compound & symmetry & method & remark & bulk modulus K [GPa] \\
\hline
Co2Ni2CuAl5 & P2/m & EAM (force field) & - & 99 \\
TaFe2Al & P4/mmm & PBEsol & - & 223 \\
Ga2Te3 & Imm2 & PBEsol & - & 28 \\
Sc2ZrNiCu2Ga3 & Imm2 & SevenNet-0 (machine-learned potential) & - & 108 \\
La3CuZrS7 & P63 & PET-OMat-S (machine-learned potential) & - & 52 \\
BaBiSbO6 & P312 & SevenNet-0 (machine-learned potential) & - & 67 \\
PdNiCuSb & Pmmm & SevenNet-0 (machine-learned potential) & - & 134 \\
CdHg4Se5 & I-4 & vdW-DF2 & - & 34 \\
Sn3Sb2Se6 & P-31m & PET-MAD-S 1.6 (machine-learned potential) & - & 41 \\
Cr4ZnGa & P4/nmm & r²SCAN & not the ground state; doubtful: the cells may be in different spin or electronic states, so their differences needn't come from the stated change & 139 \\
Pt2GaSi & P21/m & MACE-MPA-0 (machine-learned potential) & - & 148 \\
CaCo2Ga2 & I4/mmm & r²SCAN & - & 89 \\